Calculated properties

Formula & System & Theory & Remark & Result \\
\hline
geminal-silanol-terminated α-quartz SiO2(0001) (9.7 OH nm⁻²) & etch step (*O)2SiF2 + HBr(g) → (*O)SiBrF2 + *OH (HBr breaking the Si-O back bond), periodic slab with a lateral area of 1.44 nm² & r2SCAN+rVV10 & this method missed its lab check on barriers & E_act (adsorbed reactants → TS) 1.79 eV; TS energy relative to isolated reactants 1.27 eV; E_a,rev 0.60 eV \\
H-covered Si(001)-2×1, strained by +1.5% in its plane & reaction Ge2H6(g) + H* → GeH3* + GeH4(g) (exchange with a surface group; the molecule's Ge atom gives one of its own H atoms to the leaving group, and takes the surface's) at a surface Si atom, 2.44 nm² cell & r2SCAN+rVV10 & not checked against measurements & barrier height referenced to the adsorbed state 1.63 eV; E_TS relative to separated reactants 1.27 eV; reverse reaction barrier relative to the adsorbed product state 1.63 eV; overall reaction barrier, maximum energy rise from any state to a subsequent state, including product desorption 1.63 eV \\